Simulation summary

[PET-OMAD-S (machine-learned potential)] NbWMo5 (No. 42): formation energy = 0.0 eV/atom
[PET-OMAD-S (machine-learned potential)] WCoSi (No. 38), uniaxially strained by -1.6% along [010]: energy relative to the unstrained cell = 3.523 meV/atom, uniaxial stress, positive in tension = -5.956 GPa
[PBEsol] Ge2BiSbS5 (No. 8), uniaxially strained by -1% along [001]: energy relative to the unstrained cell = 0.710 meV/atom, uniaxial stress, positive in tension = -0.891 GPa
[LDA] CdMnS2 (C2/m) (remark: doubtful: it includes the strain energy of another functional's geometry): formation energy = -0.5 eV/atom
[WC] hexagonal Na3Sb (No. 194), -1.5% biaxial strain parallel to (0001): calculated smallest direct gap = 0.489 eV; vs experiment: Na3Sb (hexagonal, Na3As type, P63/mmc): band gap = 1.1 eV (n-type)
[PBEsol] SnWO5 (Cm) (remark: doubtful): hole mass (harmonic mean over directions) = 5.497 m_e
[HSE06@PBE] YAl3O6 (R3), +0.8% uniaxial strain along [0001]: calculated smallest direct gap = 6.987 eV
[PBEsol] Mg2SbBr (No. 187) (remark: doubtful: the gap is so narrow that the bands may be inverted): hole mass (harmonic mean over directions) = 0.402 m_e
[revPBE] SnSi4C2Ge3 (No. 8), uniaxially strained by +2% along [001]: density of states within about 0.2 eV of the Fermi level = 0.128 states/eV per atom
[PBEsol] Na6ZnSb2 (No. 12): formation energy = -0.2 eV/atom
[PBE] SiGe11 (No. 156): density = 4.848 g/cm³, mean distance to the nearest neighbour = 2.476 Å, lattice constant a = 4.044 Å, lattice constant c = 20.00 Å, mean distance from the Si site to its 4 nearest neighbours = 2.459 Å
[MACE-MPA-0 (machine-learned potential)] AgNiCuAl (No. 99): lowest optical phonon at the zone centre (negative if imaginary) = 114.9 cm⁻¹